Computed values

compound, system, functional, remark, C_Q (e²qQ/h) of ¹¹⁵In [MHz]
amorphous ternary oxide containing indium and zinc in a mole ratio of 1 to 2, "In atom (bonded to 6 O at 2.10 to 2.28 Å), non-defective cell, melt-quench realization 5", LAK on r2SCAN geometries, "such values missed their lab check, which had only other elements; a learned potential made the glass; the sign means little, as η is near 1", 110